1. Ti2HfN3 (I4/mmm): PBEsol bulk elastic modulus 286 GPa
2. SnZnAsSb (11-20) surface (R3m), 6.4-Å-thick slab: PW91 work function φ 4.82 eV
3. corundum-type gallium(III) oxide (0001) surface, 11.2-Å-thick slab: r2SCAN electron affinity χ 3.52 eV [measured: Ga2O3 (β): electron affinity = 4 eV (bulk)]
4. Li3PSe3S (Cm): PBE ρ 2.946 g/cc, mean nearest-neighbour distance 2.283 Å, unit cell dimension a 8.290 Å, cell length b 8.322 Å, c lattice constant 6.633 Å, conventional unit-cell parameter β 127.8 degrees
5. dicalcium nitride (R-3m): LDA D(E) averaged from about 0.2 eV below to about 0.2 eV above EF 0.306 states/eV per atom, avg. Fermi velocity vF 4.545 10⁵ m/s
6. BiSbTe3, Cl substituting for Te (next to 2 Bi and 1 Sb) in a sheet, 1 in 12: PBE calculated maximum gap around the Fermi energy 0.521 eV, calculated E_LUMO − E_HOMO 0.000 eV
7. Al6Zn (R-3m): r2SCAN D(E) averaged from about 0.4 eV below to about 0.4 eV above EF 0.341 states/eV per atom
8. Na4K4SiGe3As8 (C2): PBE average nearest-neighbor distance around Ge (CN = 4) 2.487 Å, average nearest-neighbor distance around Si (CN = 4) 2.406 Å
9. ordered Sn0.5Si0.5O2 (110) surface (I4_1/amd), 9.3-Å-thick slab: PBE ionisation energy 7.89 eV
10. CsKBrI (Pmm2), neutral K vacancy, under +1% of biaxial strain in the (100) plane (on the ordered crystal's own axes), 32-atom cell, from the pure elements: PET-OMat-S (machine-learned potential) ΔEf 2.50 eV
11. Si2GeC (I2_12_12_1): PET-OMat-S (machine-learned potential) bulk elastic modulus 122 GPa
12. Al3YP4 (Cm): PBE average nearest-neighbor distance around P (CN = 2) 2.410 Å
13. HfSeS (P3m1), two-dimensional structure, 2-layer slab: HSE06@PBE ionisation energy 6.16 eV
14. WSeTe (P-3m1), two-dimensional structure, 4-layer slab: HSE06@PBE ionisation energy 4.30 eV
15. nickel(II) oxide (Fm-3m): PBEsol (remark: not the ground state) unit cell dimension a 4.097 Å [measured: a = 4.177 Å (298 K)]
16. Sb2SeTe2 (R3m): PBE+D3(BJ) unit cell dimension a 4.195 Å, c lattice constant 29.07 Å, ρ 6.496 g/cc, mean nearest-neighbour distance 2.954 Å, average layer-to-layer distance 9.688 Å
17. BiSbSeS2, two-dimensional structure: PBE (remark: doubtful) electron affinity χ 5.14 eV
18. ordered Ge1.5Si1.5N4 (R-3m): PBE+D3(BJ) calculated energy band gap 1.54 eV
19. WMo3S6Se2 (P3m1), neutral Se vacancy (next to 3 W), 36-atom cell: PBE+D3(BJ) mean outward relaxation of the nearest neighbours around the defect -0.060 Å, max. displacement of host atoms 0.069 Å
20. SnZrS4 (P2/m): PET-OMat-S+D3(BJ) (machine-learned potential) cell volume per atom 22.3 A^3/atom
21. Nb3TaGa4O16 (I-42m): MACE-MPA-0 (machine-learned potential) cell volume per atom 12.7 A^3/atom
22. NbTa2Ti3C6 (100) surface (C2/m), 14.0-Å-thick slab: PBEsol work function φ 4.01 eV
23. Al3N2P (P3m1), scandium replacing aluminum (Sc_{Al}) (site 3 of 6), 1 out of 18: PBE unit cell dimension a 3.385 Å, c lattice constant 16.59 Å, average distance from the dopant site to its 3 nearest neighbors 2.169 Å, relative change in volume per atom 1.630 %
24. ordered Ga0.2Al0.8Sb (11-20) surface (R3m), 8.7-Å-thick slab: PBEsol calculated minimum direct band gap 1.081 eV [measured: Ga0.2Al0.8Sb (alloy, F-43m): band gap = 1.49 eV (300 K, cast ingot, p-type 8.6e17 to 2.8e18 cm-3, optical)]
25. Cu4PtY (F-43m), neutral copper-on-yttrium antisite (Cu_{Y}), 24 atoms per supercell: PBE+rVV10L D(E) averaged from about 0.4 eV below to about 0.4 eV above EF 0.419 states/eV per atom
26. Td-tungsten ditelluride: PBE+D3(BJ) cell volume per atom 24.7 A^3/atom
27. Sn2CGe (P3m1), (11-20) surface, 5.9 Å film: PBE work function φ 4.10 eV
28. In4AsPO10 (P1), neutral oxygen vacancy (V_{O}) (site 6 of 10), 32 atoms per supercell: PBE mean outward relaxation of the nearest neighbours around the defect -0.126 Å, max. displacement of host atoms 0.478 Å
29. aluminum, (110)-oriented film, thickness of about 10 Å, with substitution of the outermost Al by Cu: r2SCAN D(E) averaged from about 0.2 eV below to about 0.2 eV above EF 0.305 states/eV per atom
30. ordered Mg0.2Hg0.8S (R3m): PBE wavenumber of the lowest-lying optical phonon at the Brillouin zone centre (negative if imaginary) 20.06 cm⁻¹
31. hcp scandium (10-10) surface, 11.4-Å-thick slab: PBEsol work function φ 3.61 eV [measured: Sc (hcp, P63/mmc): work function = 3.5 eV]
32. ordered Ba0.5Sr0.5F2 (11-20) surface (R-3m), 8.6-Å-thick slab: LDA surface energy 0.67 J m-2